Calculations on the symmetric Σ17 (530)[001] tilt boundary in bcc Mo with Ni atoms at the interface (1.15 solute atoms/nm²) with DFT (r2SCAN) (remark: this method missed its lab check) yield a solute segregation energy from its most stable site in bulk Mo to the most favourable segregation site (negative for exothermic segregation) of -1.28 eV.
With hybrid DFT (HSE06), we obtain for V_In near the In0.5Ga0.5As/InP(001) interface, with the In0.5Ga0.5As pseudomorphic (6.7 Å from interface 1 on the InP side, site with 4 P neighbors) (remark: one site in one model; the defect moves or rebonds away from this site) a total spin magnetic moment (q = +3) of 0.00 μB and a shortest distance between P atoms on opposite sides of the vacancy, charge state +3 of 2.27 Å.
Calculations on substitutional Nb on the Ti site in amorphous Ti35Al15N50 (site average) with RPBE on r²SCAN geometries (remark: not checked against measurements; a learned potential made the glass; sites were chosen for an easy hop of the host's atom) yield a solute–vacancy binding energy for an adjacent Ti vacancy (positive = attraction) of 0.09 eV, a barrier to jump into a neighbouring Ti vacancy of 0.62 eV and a Q − Q_self for the vacancy hop, with Ti as the self-diffusing atom (barrier difference less binding) of 0.07 eV.
With HSE06 at r²SCAN's lattice, we obtain for a C–Te defect pair (CAs–TeAs) in GaAs (defect charge 0, Cs point symmetry) a C–Ga separation averaged over 4 neighbours of the defect's carbon atom (64-site supercell, single-k-point sampling) of 2.044 Å.
With LAK + Landauer transport, we obtain for the fcc Ir Σ5(001) twist GB with O solute (Ir-site substitution, solute areal density 2.71 nm⁻²) (remark: the same calculation in r2SCAN missed its lab check on pure metals' clean boundaries; may not be converged) a solute-induced increase in specific grain boundary resistance of 0.223 fΩ m², an areal resistance of 0.847 fΩ m², an electron reflection coefficient R (mean) of 62.8 % and a Landauer conductance per unit area of 0.7415 ×10¹⁵ S/m².
With RPBE//rev-vdW-DF2, we obtain for the reaction Mo((CH3)3CN)2(N(CH3)2)2* → Mo(CH3C(CH2)(CH3)N)((CH3)3CN)(N(CH3)2)2* + H* on Si-terminated tetragonal MoSi2(112) precovered with 19.4 Mo per nm² (1.65 nm² cell) (remark: an adsorbed state may be short-lived) a forward barrier Ea,fwd, referenced to the adsorbed reactant of 0.65 eV.
Calculations on the ligand transfer F* + Al(CH3)3 → CH3* + AlF(CH3)2, which hands CH3 to a top Al atom (originally bonded to 2 O and 2 F; already with 1 CH3 in place of as many F) on fluorinated α-Al2O3(0001), with 10.2 F per nm² (1.37 nm² cell) with ωB97M-V//r²SCAN+rVV10 (remark: not checked against measurements; the starting surface has a lower form) yield an energy of the most stable bound state found, relative to the separated reactants of -2.34 eV.
Calculations on P on Si's site next to interstitial H in alpha-quartz SiO2 (space group P3221) (net spin 1 μB at charge +1 and 0 μB at charge 0, in a metastable form at charge +1) with DD-r²SCAN (remark: one charge is never the lowest (negative U)) yield a donor level (+/0) above Ev of 4.40 eV and a donor level (+/0) below Ec of 6.18 eV.
With rev-vdW-DF2//r²SCAN+rVV10, we obtain for the reaction C (second layer) + Si (top layer) → C (top layer) + Si (second layer) (direct exchange between the top two layers; the two bonded atoms swap places directly, with no adatom or vacancy to help) on clean Si(001)-2×1, strained by +3.0% in its plane (2.51 nm² cell) (remark: not checked against measurements; a bare dimer is flat rather than buckled in some state; on this stretched face a flat dimer may be lower; the reference surface relaxed to a lower form; the surface rearranged as it relaxed) a net energy change on reaction, ΔE of -0.49 eV.
With HSE06 on r²SCAN geometries, we obtain for an O atom (bonded to 4 In; 3.38 Å from the defect) at an O vacancy holding two H (charge +2; as one H on metal and a hydroxyl; the missing O was bonded to 4 In; nearest metals In at 2.1 Å, In at 2.1 Å, In at 2.4 Å, In at 2.6 Å and In at 3.5 Å) in non-crystalline In2O3 (remark: such values missed their lab check; a learned potential made the glass) a C_Q(¹⁷O) of -2.56 MHz.
With DFT (r2SCAN), we obtain for Ge on Ni's site in amorphous Ni60Nb40 (mean over sites) (remark: not checked against measurements; a learned potential made the glass; only 2 sites gave a value) an E_f of the substitutional defect relative to bulk Ge and bulk Ni of -0.34 eV.
With r²SCAN-D4 on a saddle from the learned potential OrbMol-v2, we obtain for gas-phase ligand exchange between Al(C2H5)2(CH3) and Zn(C2H5)2 to form Al(C2H5)3 and Zn(C2H5)(CH3) (remark: not checked against measurements; DFT didn't confirm this saddle) a saddle-point electronic energy on the singlet PES relative to the reactant asymptote of -67.3 kJ/mol.